Q: What does SOGGA11 give for a neutral indium vacancy defect (Vac_In) in InAlSb₂ (P4̄m2, #115) (supercell size: 32 atoms) (remark: doubtful)?
A: The theoretical maximum bandgap in the neighbourhood of the Fermi energy is 0.437 eV.

Q: What does r2SCAN give for a neutral osmium vacancy defect (Vac_Os) in Li₄OsH₆ (R3̄c, #167) (supercell size: 44 atoms)?
A: The net μ_spin per cell is 2 Bohr magnetons.